Simulation summary

transition-state theory on HSE06-D3(BJ)//r²SCAN+rVV10 with a CCSD(T) cluster correction predicts that the etch step (*Ge)2(*GeI)GeI + H2O(g) → (*Ge)2(*GeI)Ge(OH) + HI(g) (H2O replacing I) on I-terminated Ge(100)-(2×1) (one I per dimer atom) (simulation cell of 1.28 nm²) (remark: r2SCAN+rVV10 missed its lab check on barriers) has a base-10 logarithm of the reaction rate in s⁻¹ per unoccupied site, starting from the gaseous reactant at 1 Torr and 25 °C of -17.3, a base-10 logarithm of the reaction rate in s⁻¹ per unoccupied site, starting from the gaseous reactant at 1 Torr and 250 °C of -9.2, a base-10 logarithm of the reaction rate in s⁻¹ per unoccupied site, starting from the gaseous reactant at 1 Torr and 600 °C of -4.8, a base-10 logarithm of the first-order rate constant in s⁻¹ for reaction of the adsorbed reactant at 25 °C of -10.5 and a base-10 logarithm of the first-order rate constant in s⁻¹ for reaction of the adsorbed reactant at 250 °C of -1.0.
transition-state theory on HSE06-D3(BJ)//r²SCAN+rVV10 gives the reaction O-SiHCl2* + H2O2 → O-SiHCl(OOH)* + HCl (co-reactant's ligand exchange; following O-H* + SiHCl3 → O-SiHCl2* + HCl; the grafted Si is bonded to one O of the surface) on α-cristobalite SiO2(101) surface with 4.9 single silanol groups/nm² (in-plane supercell area of 1.63 nm²) (remark: r2SCAN+rVV10 missed its lab check on barriers; a higher saddle may lie on the way) a base-10 logarithm of the forward reaction rate (s⁻¹ per vacant site) for the gaseous reactant at 1 Torr and 100 °C of -0.7, a base-10 logarithm of the forward reaction rate (s⁻¹ per vacant site) for the gaseous reactant at 1 Torr and 200 °C of -0.7, a base-10 logarithm of the forward reaction rate (s⁻¹ per vacant site) for the gaseous reactant at 1 Torr and 300 °C of -0.6, a base-10 logarithm of the forward reaction rate (s⁻¹ per vacant site) for the gaseous reactant at 1 Torr and 400 °C of -0.6, a log10 of the first-order rate constant in s⁻¹ for barrier crossing from the adsorbed state at 100 °C of 3.4 and a log10 of the first-order rate constant in s⁻¹ for barrier crossing from the adsorbed state at 200 °C of 5.0.